DFT results

crystal & symmetry & case & method & remark & energy of formation [eV/atom] & measured \\
\hline
rhombohedral Sb$_{2}$O$_{2}$Te & R3m, No. 160 & - & GGA-PBEsol & doubtful: it includes the strain energy of another functional's geometry & -0.54 & - \\
monoclinic tungsten molybdenum sulfide (WMoS$_{4}$) & Pm, No. 6 & - & optB88-vdW & - & -0.85 & - \\
tetragonal NaInClI & P4/mmm, No. 123 & - & GGA-PBEsol & - & -1.07 & - \\
Pb3Hg2Te5 & C2/m & - & revTPSS & doubtful: it includes the strain energy of another functional's geometry & -0.20 & - \\
rhombohedral barium cobalt manganese oxide (Ba$_{3}$CoMnO$_{6}$) & R$\bar{3}$c, No. 167 & - & PBE+U & - & -2.40 & - \\
tetragonal iron silver antimonide (Fe$_{3}$Ag$_{3}$Sb$_{2}$) & P4mm, No. 99 & - & MACE-MPA-0 (machine-learned potential) & - & 0.14 & - \\
tetragonal WSi$_{2}$ & I4/mmm, No. 139 & - & LAK & doubtful: it includes the strain energy of another functional's geometry & -0.22 & formation enthalpy = -0.32043 eV/atom (298 K) \\
monoclinic In$_{2}$Ga$_{3}$P$_{3}$As$_{2}$ & Cm, No. 8 & - & rSCAN & doubtful: it includes the strain energy of another functional's geometry & -0.43 & - \\
trigonal Ge$_{2}$SbGaS$_{5}$ & P3m1, No. 156 & - & rev-vdW-DF2 & - & -0.42 & - \\
hexagonal Er$_{2}$CoAl$_{3}$ intermetallic & P6$_{3}$/mmc, No. 194 & - & GGA-PBE & - & -0.49 & - \\
AsGaSc2N4 & Pm & - & DFT-LDA & - & -1.11 & - \\
cubic chromium manganese silicide (CrMn$_{2}$Si) & Fm$\bar{3}$m, No. 225 & - & PET-OMat-S (machine-learned potential) & - & -0.36 & - \\
PdZr3Ni2Si3 & P3m1 & - & GGA-PBEsol & doubtful: it includes the strain energy of another functional's geometry & -0.49 & - \\
monoclinic indium gallium nitride (In$_{5}$GaN$_{6}$) & Cm, No. 8 & - & r²SCAN & doubtful: it includes the strain energy of another functional's geometry & -0.15 & - \\
trigonal lanthanum neodymium oxide (LaNdO$_{3}$) & P3m1, No. 156 & - & MACE-MPA-0 (machine-learned potential) & - & -3.55 & - \\
Hf2ZrMoN4 & P3m1 & - & GGA-PBEsol & - & -1.30 & - \\
trigonal niobium molybdenum chromium nitride (NbMo$_{2}$CrN$_{4}$) & P$\bar{3}$m1, No. 164 & - & GGA-PBE & doubtful: it includes the strain energy of another functional's geometry & -0.56 & - \\
rhombohedral HgB$_{2}$ZrO$_{6}$ & R$\bar{3}$, No. 148 & - & revTPSS & doubtful: it includes the strain energy of another functional's geometry & -2.24 & - \\
rhombohedral aluminum gallium selenide (Al$_{3}$GaSe$_{6}$) & R3, No. 146 & - & MACE-MPA-0+D3(BJ) (machine-learned potential) & - & -0.73 & - \\
wurtzite MnO & P6$_{3}$mc, No. 186 & ferromagnetically ordered & GGA-PBE & doubtful: it includes the strain energy of another functional's geometry & -1.43 & MnO (Fm-3m): formation enthalpy = -384.9 kJ/mol (298 K, nonstoichiometric compound) \\
orthorhombic gallium vanadium oxide (GaVO$_{4}$) & Cmmm, No. 65 & - & GGA-PBEsol & - & -2.11 & - \\
orthorhombic barium iron vanadium oxide (Ba$_{2}$FeVO$_{6}$) & Pmm2, No. 25 & - & GGA-PBEsol & - & -2.40 & - \\
orthorhombic silver copper antimonide (AgCu$_{5}$Sb$_{2}$) & Amm2, No. 38 & - & RPBE & doubtful: it includes the strain energy of another functional's geometry & 0.09 & - \\
rhombohedral Os$_{2}$AgZn$_{4}$Ga intermetallic & R$\bar{3}$m, No. 166 & - & PET-MAD-S 1.6 (machine-learned potential) & - & 0.28 & - \\